r²SCAN with semicore states run on amorphous In-Zn-O with In:Zn = 1:2, O atom (bonded to 2 In and 2 Zn at 1.96 to 2.24 Å), undefected host, quenched structure no. 5 (remark: such values missed their lab check; a learned potential made the glass) finished: ¹⁷O quadrupole coupling C_Q (eQV_zz/h) = -1.71 MHz
HSE06 on r²SCAN geometries run on amorphous In-Ga-O with In:Ga = 1:2, O atom (neighbours Ga at 1.84 Å (which has 3 O), Ga at 1.93 Å (5 O), In at 2.10 Å (6 O); 4.67 Å from the defect) at an O vacancy holding one H (charge 0; as H on metal; the missing O was bonded to 1 In and 2 Ga; nearest metals Ga at 1.8 Å, In at 2.2 Å, Ga at 2.3 Å, Ga at 3.3 Å and Ga at 3.7 Å) (remark: not checked against measurements; a learned potential made the glass; this form is never the stable one in HSE06) finished: oxygen-17 isotropic hyperfine coupling (HFC) = -45.9 MHz, principal value of A(¹⁷O) with the smallest magnitude = -31.3 MHz, ¹⁷O hyperfine tensor eigenvalue of second-largest magnitude = -31.5 MHz, ¹⁷O hyperfine principal value (largest in magnitude) = -74.8 MHz
r2SCAN meta-GGA run on aluminum nitride (AlN) (P6₃mc, No. 186), cleavage fracture on (11-22) planes, corrugated cleavage in wurtzite, interlocking depth 0.31 Å, one half Al-terminated, the other N-terminated (remark: this cut was chosen for its relaxed work, and a flat one may break fewer bonds; on a k-mesh that may miss the band edges) finished: calculated band gap at a rigid opening of 1.05 Å = 2.22 eV, calculated band gap at a rigid opening of 1.4 Å = 1.27 eV, calculated band gap at a rigid opening of 1.9 Å = 0.40 eV, calculated band gap at a rigid opening of 2.6 Å = 0.04 eV, calculated band gap at a rigid opening of 3.6 Å = 0.00 eV
RPBE//r²SCAN+rVV10 run on hydroxylated (101) surface of α-cristobalite SiO₂, 4.9 OH nm⁻², all single silanols, reaction O-SiH(NMe2)2* + NH3 → O-SiH(NH2)(NMe2)* + HNMe2 (co-reactant's ligand exchange; following O-H* + SiH(NMe2)3 → O-SiH(NMe2)2* + HNMe2; the grafted Si is bonded to one O of the surface), 1.63 nm² simulation cell (remark: r2SCAN+rVV10 missed its lab check on barriers; a higher saddle may lie on the way; the saddle covers only a later part of the step; the saddle covers only part of the step; the saddle may be that of another motion) finished: backward barrier, largest climb from a minimum to a saddle = 0.95 eV
r²SCAN+rVV10 run on Au_6 cluster on Mo(110) with a 1/2 ML (2×1) O overlayer in threefold hollows, most stable cluster geometry obtained, surface reaction not included (remark: this method missed its lab check; a larger cell may hold a lower, longer shape) finished: energy per atom to break the cluster up completely into isolated adatoms on the surface = -0.01 eV, reaction energy for cluster(N) → cluster(N−1) + isolated adatom, all adsorbed = 0.14 eV, energy per atom relative to the bulk metal = 0.50 eV, cluster binding energy per atom with respect to atoms in vacuum (> 0 if bound) = 3.32 eV, E_4 + E_2 − E_N (adsorbed clusters, N the total number of atoms) = -0.33 eV, E_3 + E_3 − E_N (adsorbed clusters, N the total number of atoms) = -1.15 eV
HSE06-D3(BJ)//r²SCAN+rVV10 run on GaF₃(01-12) with an extra GaF₃ formula unit, ligand transfer F* + Hhfac → hfac* + HF, which hands hfac to the added Ga atom (originally bonded to 6 F), in-plane supercell area: 2.01 nm2 (remark: not checked against measurements) finished: energy of the lowest-energy bound state located relative to the separated reactants = -1.55 eV
optB88-vdW//rev-vdW-DF2 run on SiH₃CH₃(a) → CH₃(a) + SiH₃(a) on Si-terminated TaSi₂(10-12) with 3.9 adsorbed N(CH₃)₂ per nm², periodic surface cell of 1.53 square nanometres (remark: the same calculation in rev-vdW-DF2 missed its lab check on clean surfaces' barriers; the surface itself rearranges; the layer rearranges into a higher form than its reference, and a lower one may exist; only an estimate, as no saddle converged) finished: reverse activation barrier from the separately adsorbed products = 2.30 eV
r²SCAN on HSE06 geometries run on 4H-SiC, N dopant on a C site paired with a Be dopant on a Si site, 4H polytype, 0 charge state, spin-1/2, both on h sites (C and Si), roughly Cs symmetry finished: sum of Be atomic spin populations = 0.06 electrons, sum of C atomic spin populations = 0.90 electrons, sum of N atomic spin populations = 0.01 electrons, sum of Si atomic spin populations = 0.04 electrons
r²SCAN on r²SCAN+rVV10 geometries run on bare amorphous Al2O3, surface O atom (bonded to H and 2 Al; level with the adsorbate-free surface's top heavy atom) beside reacted HBr (split into Br (on Al) and H (on O)), coverage 0.90 per nm² (remark: one small patch, and a learned potential made the glass; other products may be lower) finished: Bader effective charge of oxygen in the ground state = -1.51 e, atoms-in-molecules (AIM) charge on O with the core vacancy present and its charge counted = -0.88 e
DD-RSH-CAM run on InAl3P4 (P-43m), K on Al's site, an ordered alloy (remark: this charge state isn't settled) finished: shortest K–P separation, defect charge +1 = 2.91 angstrom, magnitude of the K displacement from its lattice site for defect charge +1 = 0.66 angstrom, shortest K–P separation, defect charge 0 = 2.86 angstrom, magnitude of the K displacement from its lattice site for defect charge 0 = 0.64 angstrom, shortest K–P separation, defect charge -1 = 2.79 angstrom, magnitude of the K displacement from its lattice site for defect charge -1 = 0.53 angstrom
HSE06-D3(BJ)//r²SCAN+rVV10 run on Si(100)-(2×1), with one Br on each dimer atom, etch step (*Si)2(*SiBr)SiBr + Cl2(g) → (*Si)2SiBrCl + *SiBrCl (Cl2 breaking the Si-Si dimer bond), 1.18 nm² cell (remark: r2SCAN+rVV10 missed its lab check on barriers; a lower path may exist) finished: activation barrier relative to the adsorbed reactants = 1.07 eV, transition-state energy relative to the separated reactants = 0.86 eV, back-reaction barrier = 1.80 eV, effective activation energy E_a,eff (greatest rise from any state to any later state) = 1.07 eV
rev-vdW-DF2 run on SiH3Cl adsorbed on Co/Si-terminated CoSi(100) precovered with 4.3 PF3 per nm², 1.17 nm² cell (remark: it may split as it lands) finished: shortest Si–Co bond length between adsorbate and surface = 2.37 angstrom, shortest H–Co bond length between adsorbate and surface = 1.52 angstrom, d_max(Si-H) within the adsorbate = 1.74 angstrom, length of the Si–Cl bond in the adsorbed state = 2.09 angstrom
ωB97M-V with measured sublimation enthalpies run on reaction NiCp(NO)(g) + 5 H2O2(g) → Ni(s) + 5 CO2(g) + 15/2 H2(g) + NO(g) (remark: this method missed its lab check) finished: ΔH_298K for the reaction = -14.89 eV
PBEsol on HSE06 geometries run on A-type La₂O₃, Y dopant on a La site paired with an Al dopant on a La site, charge -1, spin 1/2, about Cs symmetry, nucleus: O with 1 Y at 2.20 Å and 3 La at 2.34 to 2.43 Å, 2.2 Å from the atom with the most spin, mean of 2 alike finished: ¹⁷O isotropic hyperfine coupling constant = -0.94 MHz, ¹⁷O dipolar hyperfine coupling T (A∥ = a_iso + 2T) = -3.42 MHz, ¹⁷O nuclear quadrupole coupling e²Qq/h = 0.65 MHz, atomic spin population (Voronoi partitioning) = 0.062 electrons
rev-vdW-DF2 run on Al(N(CH3)2)2Cl adsorbed on Al/Ru-terminated RuAl(110) (remark: this method missed its lab check on binding energies) finished: harmonic free energy of adsorption at 10 Pa and 200 °C = -1.41 eV, harmonic free energy of adsorption at 10 Pa and 300 °C = -1.09 eV, harmonic free energy of adsorption at 10 Pa and 400 °C = -0.78 eV
HSE06 hybrid DFT run on film of ZrO₂ on SiO₂-covered Si(001), Zr atom (bonded to 6 O at 2.01 to 2.15 Å; bonded to the added O; 3.7 Å into the amorphous ZrO2 from the SiO2/ZrO2 interface nearest the channel's lower face) at interstitial O (charge -2; 3.2 Å into the amorphous ZrO2 from the SiO2/ZrO2 interface nearest the channel's lower face) in a stack (remark: one small model of the interface; includes a wider rearrangement of the stack) finished: ground-state intrinsic atomic orbital charge q_IAO of Zr = 1.57 e